Simulation summary

crystal  symmetry  functional  lowest zone-center optical phonon frequency (negative if imaginary) [1/cm]
calcite-type chromium orthoborate  -  PET-OMat-S (machine-learned potential)  229.6
Rb5AgTe3  P-62m  PET-OMat-S (machine-learned potential)  16.12
PbH2GeO4  I-42d  SevenNet-l3i5 (machine-learned potential)  -690.2
orthorhombic FeNiRuSi6  Imm2  MACE-MPA-0 (machine-learned potential)  95.20